Calculated properties

| Compound | Symmetry | Case | Method | Volume [Å³ per atom] |
|---|---|---|---|---|
| HfTiCN | P4/mmm | +2% biaxial strain parallel to (001) | MS2 | 11.2 |